Computed values

We ran SevenNet-l3i5 (machine-learned potential) on Li2MnTa3O8 (space group R3m, no. 160) (+3% strain applied along the [0001] axis) and found that its E_strain is 2.932 meV atom⁻¹ and its σ_uniaxial (tensile > 0) is 2.649 GPa.

When In2PAs (space group P3m1, no. 156) (ε_biax = +3% in the (0001) plane, all other strains zero) is calculated with LDA, the E_strain is 20.89 meV atom⁻¹ and the avg. in-plane stress (+ = tension) is 4.030 GPa.

We ran MACE-MPA-0 (machine-learned potential) on alpha-scandium (+1.5% (10-10) biaxial strain) and found that its E_strain is 3.124 meV atom⁻¹ and its avg. in-plane stress (+ = tension) is 1.346 GPa.

When InGaS2 (space group P-6m2) (-3.6% uniaxial strain along [0001]) is calculated with PBE+D3(BJ), the E_strain is 4.333 meV atom⁻¹ and the σ_uniaxial (tensile > 0) is -1.614 GPa.

We ran r²SCAN on In2GeSiO7 (space group Cm) (+0.75% biaxial strain in the (100) plane) and found that its E_strain is 0.926 meV atom⁻¹ and its avg. in-plane stress (+ = tension) is 1.587 GPa.

We ran HSE06+D3(BJ)-ATM on pyrochlore Hg2Nb2O7 (ε_biax = +1% in the (001) plane, all other strains zero) (remark: doubtful: it includes the strain energy of another functional's geometry) and found that its E_strain is 7.953 meV atom⁻¹.

We ran PET-OMat-S (machine-learned potential) on Fe5CoSe6 (space group P-3m1, no. 164) (uniaxial ε_[11-20] = +1.5%, ε⊥ = 0) and found that its E_strain is 1.389 meV atom⁻¹ and its σ_uniaxial (tensile > 0) is 1.747 GPa.

We ran PET-OMAD-S (machine-learned potential) on PtAu (space group P-6m2, no. 187) (+2.25% (0001) biaxial strain) and found that its E_strain is 14.44 meV atom⁻¹ and its avg. in-plane stress (+ = tension) is 5.862 GPa.

We ran SevenNet-l3i5+D3(BJ) (machine-learned potential) on InGa2AsSb2 (space group I-4m2, no. 119) (-0.5% strain applied along the [100] axis) and found that its E_strain is 0.104 meV atom⁻¹ and its σ_uniaxial (tensile > 0) is -0.236 GPa.

When tetragonal K2SnBr6 (space group P4/mnc) (+2% uniaxial strain along [100], other dimensions held) is calculated with GGA-PBE, the E_strain is 0.441 meV atom⁻¹ and the σ_uniaxial (tensile > 0) is 0.236 GPa.

We ran GGA-PBEsol on LiGaS2 (space group P-3m1) (-1.5% biaxial strain in the (0001) plane) and found that its E_strain is 4.587 meV atom⁻¹ and its avg. in-plane stress (+ = tension) is -3.008 GPa.

When Ge3Si5 (space group Cmm2, no. 35) (-0.8% strain applied along the [010] axis) is calculated with GFN1-xTB (tight binding), the E_strain is 0.512 meV atom⁻¹ and the σ_uniaxial (tensile > 0) is -0.895 GPa.

When Ga2PAs (space group Pm, no. 6) (-1.2% (010) biaxial strain) is calculated with SevenNet-l3i5 (machine-learned potential), the E_strain is 2.591 meV atom⁻¹ and the avg. in-plane stress (+ = tension) is -1.573 GPa.

When SiGe (space group Pmma, no. 51) (+1.2% (100) biaxial strain) is calculated with GGA-PBE, the E_strain is 3.386 meV atom⁻¹ and the avg. in-plane stress (+ = tension) is 2.023 GPa.

When a 2D form of Sb2SeTe2 (strained +1.5% along both in-plane axes) is calculated with PBE+D3, the E_strain is 3.513 meV atom⁻¹ and the avg. in-plane σ2D (tension > 0) is 1.187 N/m.

When silicon carbide (space group P3m1, no. 156) (+1.5% (0001) biaxial strain) is calculated with GGA-PBEsol, the E_strain is 8.145 meV atom⁻¹ and the avg. in-plane stress (+ = tension) is 8.426 GPa.